Simulation summary

polar orthorhombic (Pca21) Hf0.5Zr0.5O2 with Ti on 12.5% of the cation sites, (111) film at -2% biaxial strain, one quasi-random Hf14Zr14Ti4O64 cell, single domain, axis 1 the long one and 3 along the polarization as counted from fluorite by r²SCAN (remark: not checked against measurements) -> piezoelectric coefficient e33 -2.03 C m⁻², piezoelectric coefficient e31 -2.56 C m⁻², piezoelectric coefficient e32 -2.26 C m⁻², piezoelectric coefficient e15 -0.43 C m⁻², piezoelectric coefficient e24 0.84 C m⁻²
Si0.5Ge0.5(100) slab with one Si-bound OH and one Ge-bound H per dimer, alternating between the two sides of the row, surface O atom (bonded to Si; accepting an H bond from N; 0.1 Å above the adsorbate-free surface's top heavy atom) beside reacted Sn(NMe2)4 (turned into C8H26N4Sn (with H2 from the slab, on Ge)), adsorbed at an areal density of 0.82/nm² by r2SCAN+rVV10 (remark: one random arrangement of the alloy; other products may be lower) -> bond length d(O-Si) 1.57 Å, H···acceptor distance of the hydrogen bond accepted from N 1.60 Å
•N≡Si2Ga dangling bond with an added F, near the interface of Si3N4 on polar-face GaN, 1.3 Å deep in a-Si3N4 on Ga-face GaN (0001), interface 1 by HSE06 (remark: one site in one model; the site was built around H, so may be tight; a lower structure may be missing; the passivant doesn't stay bonded at the defect; the defect moves or rebonds away from this site; not checked against measurements) -> energy of reaction for passivation, with the atomic chemical potential fixed by F2 molecules and EF at the centre of the GaN band gap (negative if energy is released) -1.67 eV, passivation ΔE (exothermic negative) for reaction with HF giving off 1/2 H2, Fermi level at gap center of GaN 1.24 eV
Rh monomer at a close-packed step on Au(100) by PBEsol (remark: the same calculation in r2SCAN+rVV10 missed its lab check on metal adatoms; the adatom is metastable, as it's lower once it enters or rearranges the surface; functionals disagree on its spin) -> E_ads at the step foot (vs. free atom, negative = bound) -4.881 eV
pristine iridium (111) substrate, surface Ir atom (bonded to 9 Ir, and to I of the adsorbate; 0.1 Å above the adsorbate-free surface's top heavy atom) beside intact adsorbed HI, adsorbed at an areal density of 0.98/nm² by r2SCAN ΔSCF on r2SCAN+rVV10 geometries (remark: its lab check passed, but had no case like this; at best metastable, as a reacted form is lower) -> Ir 4f7/2 BE (vs. EF, one-point calibration to experiment) 60.57 eV, Ir 4f7/2 core-level shift with respect to the substrate line -0.23 eV, Ir 4f7/2 initial-state shift vs. the substrate line -0.31 eV, Ir 4f7/2 core-level shift from the substrate line (final-state part only) 0.08 eV
elementary step SiCl4* → SiCl3* + Cl* on the Si termination of tetragonal WSi2(112) at 2.4 nm⁻² O precoverage, supercell area of 1.24 nm² by rev-vdW-DF2 (remark: not checked against measurements; the layer rearranges into a lower form than its reference; the surface itself rearranges; the layer has a lower arrangement that the search missed) -> energy of reaction with all species adsorbed separately -1.61 eV
H_ad on the Si-terminated NiSi2(111) slab already carrying 5.2 Cl adatoms per nm², supercell area of 1.15 nm² by optB88-vdW//rev-vdW-DF2 (remark: the same calculation in rev-vdW-DF2 missed its lab check on clean surfaces) -> ΔEf (vs. H2(g)) -0.19 eV, change in E_ads with respect to the pristine surface (positive = less strongly bound) 0.11 eV
MoF5 adsorbed on Mo(110) precovered with 10.7 F per nm², 1.12 nm² cell by rev-vdW-DF2 (remark: this method missed its lab check on clean surfaces; the layer rearranges into a higher form than its reference, and a lower one may exist; an adsorbed state may be short-lived; it may split as it lands; the layer has a lower arrangement that the search missed) -> E_ads (negative if bound) -2.64 eV, change in E_ads with respect to the pristine surface (positive = less strongly bound) 1.36 eV
Si2N2O [Cmc21], F on O's site next to N on O's site, in its lowest form at each charge by r²SCAN (remark: the supercell may bias an open shell's anisotropy; not checked against measurements) -> dΔE_f/dε for (001) in-plane biaxial strain (positive in tension), q = +1, εF = 0 at the VBM -26 meV/%, strain derivative of the defect formation energy under uniaxial tension along [100], charge state +1, Fermi level at the VBM 22 meV/%
clean Si0.5Ge0.5(001)-(2×1) strained to Si (−2.0%), reaction Se (adatom) + Si (top layer) → Se (top layer) + Si (adatom) (an adatom's exchange into the top layer), 2.36 nm² supercell by RPBE//r2SCAN+rVV10 (remark: not checked against measurements; one random arrangement of the alloy) -> E_act 1.64 eV, reverse barrier height Eb,rev 1.25 eV
wurtzite aluminium nitride [P63mc], Ga-on-Al substitution neighboring a N vacancy defect, q = +2, S = 1/2, approximate Cs symmetry by HSE06 -> net spin magnetization summed over all Al sites 0.48 electrons, net spin magnetization summed over all Ga sites 0.22 electrons, net spin magnetization summed over all N sites 0.30 electrons
antipolar orthorhombic (Pbca) Hf0.25Zr0.75O2 with Sr on 6.25% of the cation sites and compensating vacancies on 3.12% of the O sites, stress-free, one quasi-random Zr23Hf7Sr2O62 cell by HSE06 on r2SCAN+rVV10 geometries (remark: not checked against measurements) -> ΔE vs. Pca2_1 -15.5 meV per formula unit
a-In–Ga–Zn–O with cation ratio In:Ga:Zn = 5:1:6, Zn atom (bonded to 5 O; to 4 O without the defect; 2.43 Å from the defect) at an O vacancy holding one H (charge -1; as H on metal; the missing O was bonded to 4 In; nearest metals In at 1.5 Å, In at 2.1 Å, In at 2.2 Å, In at 2.5 Å and Zn at 3.7 Å) by LAK on r2SCAN geometries (remark: such values missed their lab check; a learned potential made the glass; it may ionize in a larger cell; metals trap two of the electrons, and in HSE06 such forms are almost never as stable as charge +1) -> ⁶⁷Zn NQCC (C_Q) -24.1 MHz
Cl substituted for Cu at the metastable coincidence heterointerface between Al-terminated (001)-oriented θ-CuAl2 and Ta-terminated (0001)-oriented WC-prototype TaN, solute at the most open of the Cu sites, 1.08 nm² of interface per solute, matching 3:15 surface unit cells, rotated 15°, TaN at 0.1% and -3.7% strain by r²SCAN (remark: not checked against measurements; an idealized interface, with no sites tried inside the TaN; the clean interface may be only metastable; may depend strongly on the coverage) -> segregation energy from its most stable form, off the lattice sites beside an empty Cu site, in bulk CuAl2 (negative if bound) -1.31 eV
Rh(acac)(CO)2(a) → Rh(CO)2(a) + acac(a) on B-covered Rh(211), 11.2 B per nm², 1.78 nm² cell, acac: acetylacetonate by harmonic transition-state theory on r2SCAN+rVV10//rev-vdW-DF2 (remark: the same calculation in rev-vdW-DF2 missed its lab check on clean surfaces' barriers; no saddle, and the path may rise further; the slab's lower magnetic state isn't used; may be too fast, as any rise to the separated fragments isn't counted) -> log10 of the probability of reaction per surface impingement from the gas at 300 °C 0.0
B1 magnesium monoxide, N-on-O substitution neighboring a N-on-O substitution, charge -1, spin 1/2, about D2h symmetry, nucleus: O with 6 Mg at 2.05 to 2.16 Å, 3.02 Å from the atom with the most spin, mean of 4 alike by HSE06 -> smallest-magnitude principal value of the ¹⁷O hyperfine tensor 2.98 MHz, ¹⁷O HFC principal value Aii (second largest in magnitude) 3.86 MHz, principal component of A(¹⁷O) with the largest absolute value 3.96 MHz, core-polarization contribution to the ¹⁷O isotropic hyperfine coupling constant -0.05 MHz
oxygen vacancy near the Al2O3/Si(001) interface, 2.8 Å into the amorphous Al2O3 from interface 1, the upper (001) face of Si against Al2O3, total charge +1, reaction: H in the O vacancy → the vacancy + H on a nearby anion by r2SCAN + harmonic transition-state theory (remark: one path at one site in one model; only H's modes are counted; no tunnelling; not checked against measurements) -> kf,H/kf,D at 125 °C 1.9, kf,H/kf,D at 400 °C 1.6, reverse H/D kinetic isotope effect at 125 °C 3.7, reverse H/D kinetic isotope effect at 400 °C 2.3
amorphous In-Ga-Zn oxide (In:Ga:Zn = 5:1:3), In atom (bonded to 5 O; 3.03 Å from the defect) at an O vacancy holding two H (charge 0; as two H on metals; the missing O was bonded to 2 In and 2 Zn; nearest metals In at 2.1 Å, Zn at 2.3 Å, In at 2.4 Å, Zn at 2.6 Å and Zn at 3.7 Å) by LAK on r2SCAN geometries (remark: such values missed their lab check, which had only other elements; a learned potential made the glass) -> ¹¹⁵In nuclear quadrupole coupling constant (C_Q) 248 MHz
α-cristobalite SiO2(101) with 4.9 single silanols per nm², etch step (*O)TiF3 + HF(g) + H2O(g) → *OH + H2O(g) + TiF4(g) (HF breaking the last Ti-O back bond, with H2O as the proton's relay; once the site has reacted with 2 HF; Ti in place of the reacting Si atom; the site also has a dative bond to *OH), 1.63 nm² cell by r2SCAN+rVV10 (remark: not checked against measurements) -> ΔE_ads of the co-adsorbed reactant pair (negative if favorable) -1.51 eV
SiH3(NMe2)/Cu(110) adsorption system with no coadsorbates, molecular adsorption, coverage 0.93 nm⁻² by r2SCAN+rVV10 (remark: this method missed its lab check; at best metastable, as a reacted form is lower in r2SCAN+rVV10) -> adsorption energy E_ads (negative = exothermic) -1.72 eV
amorphous In-Ga-O with In:Ga = 1:1, Ga atom (neighbours O at 1.85, 1.86, 1.94 and 2.05 Å; H at 1.80 Å; nearest metal Ga at 2.91 Å; 1.6 Å from the defect) at an O vacancy holding one H (charge +1; as H on metal; the missing O was bonded to 1 In and 2 Ga; nearest metals Ga at 1.6 Å, In at 2.1 Å, Ga at 2.1 Å, In at 3.5 Å and Ga at 3.7 Å) by LAK on r2SCAN geometries (remark: such values missed their lab check; a learned potential made the glass) -> ⁷¹Ga quadrupolar coupling constant C_Q -14.6 MHz, quadrupolar asymmetry parameter ηQ 0.71
an O vacancy with added F near the interface of SiO2 on the polar faces of Al0.25Ga0.75N, 1.0 Å into the amorphous SiO2 from interface 1, the metal face, (0001), of Al0.25Ga0.75N against SiO2 by r²SCAN (remark: one site in one model; one charge is only metastable; the same calculation in HSE06 missed its lab check) -> Et − Ev (+1/0), Al0.25Ga0.75N 3.04 eV
regular Ga-O bond near the interface of SiO2 on the polar faces of GaN, 0.0 Å into the GaN from interface 1, the Ga face, (0001), of GaN against SiO2, total charge 0, reaction: Ga-O + H2O → Ga-OH + H-O by r2SCAN+rVV10 (remark: one path at one site in one model; the end is hardly a minimum; not checked against measurements) -> back-reaction barrier, Eb,rev 0.00 eV, energy of the final state relative to the initial state 0.13 eV
transition state for diffusion of B into the Si-terminated MnP-type RhSi(011) surface, axes b < a < c, 1.3 B atoms/nm², between its most stable site up to 2.15 Å deep and that 2.15 to 4.3 Å deep by rev-vdW-DF2 -> largest atomic displacement in the host lattice 1.21 Å, host strain energy E_strain 2.28 eV
monoclinic P21/c Hf0.5Zr0.5O2 co-doped with Sr (3.12%) and Ta (6.25%) on the cation sublattice, fully relaxed Zr15Hf14Ta2SrO64 supercell, one special quasi-random structure by HSE06 (remark: not checked against measurements) -> minimum pseudocubic lattice parameter 5.144 Å, middle pseudocubic lattice parameter 5.195 Å, longest pseudocubic lattice parameter 5.317 Å
LiF(100), ligand transfer F* + SiHCl(CH3)2 → H* + SiFCl(CH3)2, which hands H to a top Li atom (originally bonded to 5 F), 1.18 nm² supercell by r2SCAN+rVV10 (remark: not checked against measurements) -> adsorption energy before reaction (negative if bound) -0.35 eV, ΔEr between separated reactants and separated products, surface in its lowest-lying structure found 1.20 eV
corundum (aluminum(III) oxide), C-on-O substitution neighboring a Zn-on-Al substitution, lowest formation energy configuration for each q by HSE06 (remark: the supercell may bias an open shell's anisotropy; not checked against measurements) -> variation in defect formation energy with Fermi level at the top of the valence band, charge state -1, isotropic volume change of -1.5% 261 meV, variation in defect formation energy with Fermi level at the top of the valence band, charge state -1, isotropic volume change of +1.5% -258 meV, ΔE_form (-2% biaxial strain, (001) plane, q = -1, EF at VBM) 437 meV, ΔE_form (+2% biaxial strain, (001) plane, q = -1, EF at VBM) -676 meV, formation enthalpy change of the defect in charge state -1 with uniaxial loading along [100] to -1% strain, preferred orientation, Fermi energy at the valence-band edge 45 meV, formation enthalpy change of the defect in charge state -1 with uniaxial loading along [100] to +1% strain, preferred orientation, Fermi energy at the valence-band edge -161 meV
ordered Hf0.5Zr0.5O2 [P-1], Cu-on-Zr substitution, ordered alloy by r²SCAN (remark: this charge state isn't settled) -> copper Bader net charge at a total defect charge of +3 1.33 e
aqueous conversion of [Pb(C2H3O2)2(H2O)] (square pyramidal, singlet, ligand bound by 4 carboxyl O) to [Pb(C2H3O2)2(H2O)2] (square pyramidal, singlet, ligand bound by 3 carboxyl O), balanced by liquid water; ligand, in any protonation state: acetate by ωB97M-V/SMD//B3LYP-D4 with 12 explicit outer waters and a learned potential's vibrations (remark: not checked against measurements; unsure by about 10 kJ/mol) -> standard Gibbs energy change at 25 °C 2.0 kJ/mol
a-In–Ga–Zn–O with cation ratio In:Ga:Zn = 1:1:2, 18 In atoms, no defects, quench #7 by LAK on r2SCAN geometries (remark: such values missed their lab check, which had only other elements; a learned potential made the glass) -> absolute indium-115 quadrupolar coupling C_Q averaged over all indium atoms 202 MHz, mean absolute ¹¹⁵In quadrupolar coupling constant C_Q over the 6 sites coordinated by 5 O atoms 209 MHz, mean absolute ¹¹⁵In quadrupolar coupling constant C_Q over the 11 sites coordinated by 6 O atoms 197 MHz
unsupported (011) nanosheet comprising 8 cationic layers of m-HfO2 (P21/c), top and bottom surfaces each with 1 × (3 O exchanged for 2 N) per 37 Å² cell by one-shot HSE06 on r2SCAN+rVV10 orbitals and geometries (remark: this method missed its lab check; the k-mesh can miss a band edge) -> E_vac − E_VBM(bulk) averaged over both surfaces 6.08 eV
Hdmap adsorbed on Al-terminated NiAl(100), Hdmap: 1-dimethylamino-2-propanol by detailed balance with unit sticking on optB88-vdW//rev-vdW-DF2 (remark: the same calculation in rev-vdW-DF2 missed its lab check on binding energies) -> common logarithm of the desorption rate coefficient k_des in s⁻¹ at 200 °C 1.3, common logarithm of the desorption rate coefficient k_des in s⁻¹ at 300 °C 4.3, common logarithm of the desorption rate coefficient k_des in s⁻¹ at 400 °C 6.4